Simulation summary

With rev-vdW-DF2, we obtain for the band of the Si-O stretch of O bonded to B and Si (mixed with the B-O stretch of OH bonded to B and Hf; one mode per cell) at the reacting site after the step B-O-H* + HfCl4 → B-O-HfCl3* + HCl (earlier: BCl3 binds at O-H and loses Cl as HCl, then H2O replaces the grafted group's Cl with OH, releasing HCl (twice)) on SiO$_2$(101) (α-cristobalite, 4.9 single silanols/nm²) (1.6 nm² supercell) (remark: the product may have lower forms) an average length of the stretching bonds of 1.631 Å.